{"compound": "BN", "space_group": "F-43m", "system": "Zn on B's site, charge +1, spin 1, about C3v symmetry, nucleus: B with 4 N at 1.56 to 1.57 Å, 2.8 Å from the atom with the most spin, mean of 3 alike", "method": "HSE", "C_Q(¹¹B) [MHz]": -0.11, "Voronoi atomic spin population ρ [electrons]": -0.003, "s-orbital spin population in the atom's PAW sphere [electrons]": -0.001, "site-projected net spin of p character (PAW sphere) [electrons]": -0.002}